* tetragonal Hf1 O4 Ti1 (space group No. 119), (1+1) SL: PBEsol calculated bandgap 2.20 eV [measured: Hf1 O4 Ti1 (orthorhombic, Pbcn): optical gap = 3.42 eV (film, annealed, indirect allowed transition, XPS Hf:Ti 0.38:0.62, optical absorption)]
* Cl2 Mg1, two-dimensional crystal, bilayer, 0° twist, Cl atop Mg: LDA calculated direct gap Eg,dir 5.610 eV
* hexagonal Hf2 O1 S1 (space group No. 187): r2SCAN cell volume per atom 14.3 Å^3/atom
* orthorhombic Co1 Fe1 Mn1 Ni1 (space group No. 47), (2+2) SL: PET-OMat-S (machine-learned potential) cell volume per atom 11.5 Å^3/atom
* rhombohedral Fe1 Ga1 O6 Sb2 (space group No. 146): MACE-MPA-0 (machine-learned potential) (remark: not the ground state) cell volume per atom 13.5 Å^3/atom
* C, sheet, two layers, parallel, C over C: LDA binding energy per unit area between the two layers 0.119 J m⁻²
* PdPtAu2 (space group P-6m2), 2 + 2 superlattice: PET-OMat-S (machine-learned potential) E_form -0.01 eV/atom
* Ga1 In1 S2, two-dimensional crystal, bilayer, 0° twist, S atop In: HSE06@PBE calculated bandgap 2.17 eV
* ZrS2, sheet, two layers, parallel, S over S: PBE+D3(BJ) electron affinity χ 5.40 eV
* matlockite-type BaFI: PBE lattice parameter along the a axis 4.636 Å, density 5.162 g/cm³, average nearest-neighbor distance 3.009 Å, mean I–neighbor distance (18 nearest neighbors) 4.068 Å [measured: a = 4.66 Å (PbFCl type); BaFI (P4/nmm): density = 5.45 g/cm³ (Eu-doped)]
* S1 Se1 Zr1, two-dimensional crystal, bilayer, one layer rotated by 180°, S directly above Se: LDA (remark: doubtful) ionization potential (IP) 5.95 eV
* tetragonal Ag1 Cl2 Na1 (space group No. 123), (1+1) SL: PBE E_form -1.21 eV/atom